Simulation summary

Q: What does GGA-PBEsol give for Nb2TiVS8 [C2/m]?
A: The density of electronic states g(E) within roughly 0.4 eV on either side of the Fermi level is 0.603 states/eV per atom.

Q: What does GGA-PBE give for hafnium zirconium vanadium oxide (HfZrV₂O₈) [C222, No. 21] (remark: doubtful)?
A: The density of electronic states g(E) within roughly 0.4 eV on either side of the Fermi level is 0.444 states/eV per atom and the spin polarization ratio near the Fermi energy is 95.37 %.

Q: What does optB88-vdW give for WSTe [Pm, No. 6] (-3% strain applied along the [010] axis)?
A: The density of electronic states g(E) within roughly 0.4 eV on either side of the Fermi level is 0.308 states/eV per atom.

Task: estimate the WC result for the Nb-Co compound NbCo₂ [P6₃/mmc, No. 194].
Answer: density of electronic states g(E) within roughly 0.4 eV on either side of the Fermi level 1.491 states/eV per atom, spin polarization ratio near the Fermi energy -3.17 % and largest on-site spin moment 0.282 Bohr magnetons

Task: estimate the AM05+U result for barium strontium cobalt oxide (Ba₃SrCo₄O₁₂) [Pm, No. 6] (NSP calculation) (remark: doubtful).
Answer: density of electronic states g(E) within roughly 0.4 eV on either side of the Fermi level 0.696 states/eV per atom

Task: estimate the GGA-PBE result for tetragonal Be₁₂Ti ((100) biaxial strain, ε = +1.5%).
Answer: density of electronic states g(E) within roughly 0.4 eV on either side of the Fermi level 0.226 states/eV per atom and average in-plane stress (tensile positive) 4.918 GPa

Task: estimate the GGA-PBEsol result for ruthenium cobalt nickel silicide (Ru₂Co₂NiSi₁₀) [Cm, No. 8] ((001) plane strained biaxially by +3%, remaining dimensions unchanged).
Answer: density of electronic states g(E) within roughly 0.4 eV on either side of the Fermi level 0.414 states/eV per atom, ΔE vs. the undeformed cell 27.75 meV per atom and average in-plane stress (tensile positive) 10.03 GPa

Q: What does DFT-LDA give for PbVCSn [P3m1, No. 156] (in the unit cell of PbSiCSn)?
A: The density of electronic states g(E) within roughly 0.4 eV on either side of the Fermi level is 0.598 states/eV per atom.